Computed values

compound & space group & functional & remark & energy of mixing from InP and InBi in the F-43m structure [meV/atom] \\
\hline
In$_{8}$Bi$_{7}$P & F-43m & DFT (LDA) & doubtful: it includes the strain energy of another functional's geometry & 31.41 \\